## TiAg (Pmma)
PBEsol+DMFT results
max. long-lived d moment (PM state): 0.679 Bohr magnetons
maximum equal-time d-shell moment: 1.798 Bohr magnetons
quasi-particle mass in units of the bare band mass: 1.648

## ScNi6P4 (P-6m2)
SevenNet-l3i5 (machine-learned potential) results
Hill-averaged shear modulus GH: 47.27 GPa
Hill-averaged Young's modulus: 130.7 GPa
elastic stiffness constant C11: 263.3 GPa
elastic stiffness constant C12: 162.9 GPa
elastic stiffness constant C13: 148.3 GPa
elastic stiffness constant C33: 235.3 GPa

## PdIrGe (P63mc)
HISS results
average DOS within approximately ±0.2 eV of the Fermi level: 0.287 states/eV per atom

## NbAgCo3Ni (R3m)
MACE-MPA-0 (machine-learned potential) results
vt (polycrystal): 3.051 km/s
Debye temperature ΘD from the average sound velocity: 434.0 K

## ordered NbGa0.5Al1.5 (R-3m)
DFT (PBEsol) results
lowest ω_opt(Γ) (< 0 if imaginary): 88.82 cm⁻¹

## CsMg4Sb3 (P4/mmm)
DFT-LDA results
atomic volume: 30 Å³/atom

## HfSi2S6 (P-31m)
rev-vdW-DF2 results
hole conductivity effective mass (directional harmonic mean): 0.752 mₑ
Hill-averaged shear modulus GH: 20.51 GPa
Hill-averaged Young's modulus: 52.67 GPa
Γ-point frequency of the computational cell's topmost phonon branch: 466.5 cm⁻¹
ΔH_mix relative to SiS2 (P-3m1) and HfS2 (P-3m1): 95.76 meV per atom
νH: 0.284

## SrIn2P2 (R-3m)
DFT (PBEsol) results
elastic stiffness constant C33: 103.0 GPa
elastic stiffness constant C44: 32.99 GPa
νH: 0.240
vL (polycrystal): 4.587 km/s
vt (polycrystal): 2.682 km/s
Debye temperature ΘD from the average sound velocity: 299.9 K